DFT results

orthorhombic PtNa2S2 [Cmc2_1] by r2SCAN+rVV10 => crystallographic density Dx 5.16 g/cm^3, ΔE vs. competing phases -23 meV per atom, cohesive energy 3.92 eV atom⁻¹
KZn2ScTe4 [C2/m] by r2SCAN meta-GGA => crystallographic density Dx 4.67 g/cm^3, ΔE vs. competing phases 50 meV per atom, cohesive energy 3.09 eV atom⁻¹
K2Ge4O7 [R-3m] by r2SCAN meta-GGA => crystallographic density Dx 3.59 g/cm^3, ΔE vs. competing phases 41 meV per atom, cohesive energy 4.61 eV atom⁻¹
rhombohedral PtHgO [R3m] by optB86b-vdW => crystallographic density Dx 15.36 g/cm^3, ΔE vs. competing phases 542 meV per atom, density of states at the Fermi level 0.55 per eV per atom
AuGa8 [R-3m] by r2SCAN meta-GGA => crystallographic density Dx 7.54 g/cm^3, ΔE vs. competing phases 145 meV per atom, cohesive energy 2.83 eV atom⁻¹, density of states at the Fermi level 0.40 per eV per atom
beta-mercuric sulfide [F-43m] by r2SCAN meta-GGA => crystallographic density Dx 7.42 g/cm^3, cohesive energy 1.92 eV atom⁻¹, density of states at the Fermi level 0.004 per eV per atom [expt.: density = 7.73 g/cm³ (cubic, black, 293 K), cohesive energy = 95 kcal/mol, or 2.06 eV per atom (four-coordinate structure)]
tetragonal PbIn4AgNa [P4/nmm] by r2SCAN+rVV10 => crystallographic density Dx 7.56 g/cm^3, ΔE vs. competing phases 25 meV per atom, cohesive energy 2.66 eV atom⁻¹, density of states at the Fermi level 0.38 per eV per atom
orthorhombic Ga2Na [Imma] by GGA-PBEsol => crystallographic density Dx 4.45 g/cm^3, density of states at the Fermi level 0.40 per eV per atom